{"formula": "the aqueous reaction H2O + GeCl3(OGeH3) → GeH3(OH) + GeCl3(OH)", "case": "undissociated molecules at 1 mol/L in pure water, no explicit solvent", "xc": "DLPNO-CCSD(T)/CBS//B3LYP-D4 plus ωB97M-V/SMD solvation", "remark": "checked against only a few measurements", "Gibbs energy of reaction at 25 °C [kJ/mol]": 6.4}
{"formula": "Pd(111) slab with a single F-for-Pd substitution at 4.5 Å depth", "xc": "rev-vdW-DF2", "remark": "this method missed its lab check on pure metals", "substitution energy (F taken from gaseous HF minus ½ H2, Pd returned to solid Pd) [eV]": 2.70}
{"formula": "low-density amorphous InGaZnO4 (5.53 g/cm³)", "case": "O atom (bonded to 3 In and 1 Zn at 1.99 to 2.30 Å), quenched structure 8, no defects", "xc": "LAK on r2SCAN geometries", "remark": "such values missed their lab check; a learned potential made the glass", "quadrupole coupling C_Q of ¹⁷O [MHz]": -0.91}
{"formula": "gas-phase dissociation NbF5(OH2)⁺ (rearranged) → NbF5 + H2O⁺", "xc": "ωB97M-V//ωB97X-D3(BJ)", "remark": "not checked against measurements", "dissociation energy at 0 K [eV]": 1.57}
{"formula": "gaseous NiS⁻", "case": "doublet, anion of: nickel monosulfide", "xc": "r2SCAN-D4//ωB97X-D3(BJ)", "remark": "a ground state's spin is unsure; an electronic state is unsure", "electronic energy of the quartet relative to the doublet [eV]": -0.01}
{"formula": "O-site N in amorphous Ga-Zn mixed oxide ([Ga]:[Zn] = 1:5)", "case": "at an O position whose bonds to Zn were 1.89, 1.94, 1.96 and 2.19 Å long before the defect was created", "xc": "DFT-HSE06", "remark": "a learned potential made the glass; not checked against measurements, and a related check on crystals missed; the RPA puts such levels lower in energy; one site in one model", "transition level below conduction band (+1/-1) [eV]": 0.88}
{"formula": "the aqueous cleavage of the Ga-O bond of [Ga(OH)3-OSi(OH)3]⁻ (a cluster model of a silicate of Ga) by H3PO4", "case": "3 further explicit waters, etchant at 1 mol/L, a path on which the metal first binds the new group", "xc": "PBE0-D3(BJ)/SMD//B3LYP-D4", "remark": "this method missed its lab check; the metal has fewer neighbors than in many solids, so may react far more easily than its film; the metal may hold too few waters; ωB97M-V's barriers on metals are below measured ones; forms with a further bridge, which can be much lower, were left out", "Gibbs energy barrier at 25 °C (largest rise from the reactants or any minimum reached first) [kJ/mol]": 33.2, "log10 of the Eyring rate per bond in s⁻¹ (25 °C, 1 mol/L of etchant)": 7.0}
{"formula": "glassy HfO2", "case": "one Ar atom, guest at the saddle point in one glass model's migration bottleneck, inside a ring with 5 Hf and 5 O members, centred 1.59 Å from the nearest atom before gas insertion, tightest contact Ar to O 2.48 Å", "xc": "r2SCAN+rVV10", "remark": "a learned potential made the glass; bonds of the glass change; a lower path may be missing", "harmonic wavenumber of the guest with the glass held still (highest mode) [cm-1]": 300, "harmonic wavenumber of the guest with the glass held still (2nd highest mode) [cm-1]": 260}
{"formula": "amorphous Al2O3 with a surface OH density of 7.2 nm⁻²", "case": "surface O atom (bonded to H and 2 Al, and to Hf of the adsorbate; donating an H bond to O; 1.5 Å below the adsorbate-free surface's top heavy atom) beside intact adsorbed Hf(OMe)4, θ = 0.90 nm⁻²", "xc": "PBEsol ΔSCF on r2SCAN+rVV10 geometries", "remark": "its lab check passed, but had no case like this; one small patch, and a learned potential made the glass; the surface is metastable, as it has a lower form; partly dissociated, with a bond stretched by over 18%; a bond of the surface opens", "core-level O 1s binding energy (from the vacuum level of the adsorbate-free surface, calibrated to one measured line) [eV]": 537.40, "core-level O 1s binding-energy shift (relative to the substrate's own line) [eV]": 1.36}
{"formula": "gas-phase dissociative ionization e⁻ + ZnMe(GeH3) → Zn(GeH3)⁺ + CH3 + 2 e⁻", "xc": "PBE0-D3(BJ)//ωB97X-D3(BJ)", "remark": "not checked against measurements", "thermochemical threshold energy at 0 K [eV]": 9.76}
{"formula": "O diffusion along the coincidence interface of Mo(110) with Ta-terminated WC-type TaN(0001)", "case": "matched at 15:14 surface cells, rotated by 0.4°, TaN strained by 1.4% and -0.7%", "xc": "DFT-r2SCAN", "remark": "this method missed its lab check; an idealized interface", "migration barrier of the interstitial O (along [-111]) [eV]": 2.21, "migration barrier of the interstitial O (along [1-12]) [eV]": 1.76}
{"formula": "CH3C(CH2)OH on Ru(10-11)", "xc": "detailed balance with unit sticking on rev-vdW-DF2", "remark": "this method missed its lab check on binding energies", "log10 of the desorption rate constant in s⁻¹ (200 °C)": -0.3, "log10 of the desorption rate constant in s⁻¹ (300 °C)": 2.9, "log10 of the desorption rate constant in s⁻¹ (400 °C)": 5.1}
{"formula": "bixbyite diindium trioxide", "case": "H-N pair (H_i–N_O), charge +1, spin 1/2, about C1 symmetry, nucleus: N with 4 In at 2.15 to 2.55 Å, part of the defect and with the most spin", "xc": "DFT-HSE06", "remark": "this charge is never the stable one", "principal ¹⁴N hyperfine value (smallest in size) [MHz]": -11.5, "principal ¹⁴N hyperfine value (middle in size) [MHz]": -11.7, "principal ¹⁴N hyperfine value (largest in size) [MHz]": 100, "core-polarization part of the isotropic ¹⁴N hyperfine coupling [MHz]": -38.9}
{"formula": "amorphous In-Ga-Zn oxide (In:Ga:Zn = 4:2:3)", "case": "Zn atom (bonded to 4 O; 3.40 Å from the defect) at an O vacancy (charge 0; the missing O was bonded to 1 In, 1 Ga and 1 Zn; nearest metals Ga at 1.5 Å, In at 1.7 Å, Zn at 2.3 Å, In at 3.2 Å and Zn at 3.4 Å)", "xc": "LAK on r2SCAN geometries", "remark": "such values missed their lab check; a learned potential made the glass", "quadrupole coupling C_Q of ⁶⁷Zn [MHz]": -22.1}
{"formula": "amorphous phase of In-Ga-Zn-O with 2:1:1 cation stoichiometry", "case": "O atom (bonded to 2 Ga and 2 Zn; 2.73 Å from the defect) at an O vacancy (charge +2; the missing O was bonded to 2 Ga and 1 Zn; nearest metals Zn at 2.0 Å, Ga at 2.2 Å, Ga at 2.3 Å, Ga at 2.5 Å and Ga at 3.3 Å)", "xc": "HSE06 on r2SCAN geometries", "remark": "such values missed their lab check; a learned potential made the glass", "quadrupole coupling C_Q of ¹⁷O [MHz]": 3.14}
{"formula": "N2 as a molecular interstitial in an amorphous oxide with cation composition In:Ga = 1:1", "case": "at the edge of a void, where it stays intact as N2 at net charge 0, neither N attached to a metal, electron chemical potential at the CBM, N2 gas reservoir", "xc": "DFT-HSE06", "remark": "a learned potential made the glass; not checked against measurements; without dispersion; one site in one model", "formation energy (charge 0) [eV]": 1.54}